We ran DFT-r2SCAN on VCr3B2 (Fmm2, #42) (-0.8% uniaxial deformation along [001]) and found that its longest distance from B to its first shell of neighbours is 2.215 Å and its mean transverse strain is 0.206 %.

We ran r2SCAN+rVV10 on BN (Fmm2) (+1% biaxial strain in the (010) plane) and found that its longest distance from B to its first shell of neighbours is 1.459 Å and its strain normal to the (010) plane is 0.116 %.

We ran DFT-r2SCAN on FeB2 (Pnma) (at 5 GPa) and found that its longest distance from B to its first shell of neighbours is 2.202 Å and its change in volume is -1.470 %.

We ran DFT-r2SCAN on Al3BP3As (Pmm2, #25) (-1% biaxial strain parallel to (001)) and found that its longest distance from B to its first shell of neighbours is 2.135 Å and its strain normal to the (001) plane is 0.781 %.

When AlB2N3 (Cm, #8) (at p = 2.5 GPa) is calculated with r2SCAN+rVV10, the longest distance from B to its first shell of neighbours is 1.480 Å and the change in volume is -1.298 %.

When CrB4 (Immm) (+0.8% biaxial strain in the (001) plane) is calculated with DFT-r2SCAN, the longest distance from B to its first shell of neighbours is 1.872 Å and the strain normal to the (001) plane is -0.129 %.

When B3N2P (Imm2, #44) (-1.5% biaxial strain parallel to (100)) is calculated with DFT-r2SCAN, the longest distance from B to its first shell of neighbours is 1.663 Å and the strain normal to the (100) plane is 0.435 %.

We ran DFT-r2SCAN on CoB (Pnma) (+1.5% biaxial strain in the (010) plane) and found that its longest distance from B to its first shell of neighbours is 2.129 Å and its strain normal to the (010) plane is -1.323 %.

When AlB4N5 (Imm2, #44) (+2% biaxial strain parallel to (001)) is calculated with DFT-r2SCAN, the longest distance from B to its first shell of neighbours is 1.643 Å and the strain normal to the (001) plane is -1.275 %.